[PBE+D3(BJ)] ordered Zr0.5Ti0.5SeTe (P2/m), under -0.8% of biaxial strain in the (001) plane (on the ordered crystal's own axes): DOS near EF (about ±0.4 eV) = 0.349 states/eV per atom
[r2SCAN+rVV10] ordered Ta0.5Nb0.5Co3 (P4/mmm): DOS near EF (about ±0.4 eV) = 0.876 states/eV per atom
[PBEsol] CaPd3O4 (Pm-3n), neutral Ca vacancy, 32-atom cell: DOS near EF (about ±0.4 eV) = 0.294 states/eV per atom
[PBEsol] W-Pt-Al compound W2PtAl5 (P4/mmm), Ga incorporated on the Al sublattice (GaAl) (next to 8 Al and 4 W), 1 in 20 (remark: doubtful: the average over energy may be far from the value at the Fermi level itself, and can even change the other way): DOS near EF (about ±0.4 eV) = 0.503 states/eV per atom
[PBE] Mg-Al compound MgAl2 (I4/mmm), neutral Al on the Mg site (AlMg), 27-atom cell: DOS near EF (about ±0.4 eV) = 0.415 states/eV per atom
[PBE] Pb2CGe (R3m): DOS near EF (about ±0.4 eV) = 0.270 states/eV per atom
[PBEsol] BaGa2 (P4/nmm), Sn substituting for Ga (site 2 of 2), 1 in 16: DOS near EF (about ±0.4 eV) = 0.323 states/eV per atom
[PW91] B2 MgAu, neutral Au on the Mg site (AuMg), 32-atom cell: DOS near EF (about ±0.4 eV) = 0.298 states/eV per atom
[PW91] Bi3Ni3S8 (R-3m): DOS near EF (about ±0.4 eV) = 0.735 states/eV per atom
[WC] HfTaNbC3 (hafnium tantalum niobium carbide) (P3m1): DOS near EF (about ±0.4 eV) = 0.291 states/eV per atom
[PBE] TaWTe4 (tantalum tungsten telluride) (P-6m2): DOS near EF (about ±0.4 eV) = 0.441 states/eV per atom
[r2SCAN] Si2CGe (P3m1), Bi substituting for Ge, 1 in 9: DOS near EF (about ±0.4 eV) = 0.253 states/eV per atom
[PBEsol] KCuF3 (Pm-3m): DOS near EF (about ±0.4 eV) = 0.329 states/eV per atom
[PBE] TaMoPt4Si6 (tantalum molybdenum platinum silicide) (Pm), neutral missing Si atom (VSi) (site 1 of 6), 24-atom cell: DOS near EF (about ±0.4 eV) = 0.369 states/eV per atom
[PBE+D3(BJ)] MoSeTe (Pnma): DOS near EF (about ±0.4 eV) = 0.332 states/eV per atom
[r2SCAN] lautite (CuAsS) (Pnma), neutral Ar interstitial, 24-atom cell: DOS near EF (about ±0.4 eV) = 0.113 states/eV per atom